{"compound": "In3GaS4", "space_group": "P3m1", "system": "Cl substituting for S (site 1 of 4), 6.25% Cl", "method": "PBE+D3(BJ)", "a [Å]": 3.802, "c [Å]": 16.10, "average distance from the impurity site to the 3 nearest atoms [Å]": 2.718, "atomic volume change ΔΩ/Ω0 [%]": 0.445}
{"compound": "Ag1 K1 O3 Si1(001) slab", "space_group": "C2/c", "system": "thickness t = 5.0 Å", "method": "PBE0@PBE", "valence band maximum below the vacuum level [eV]": 5.99}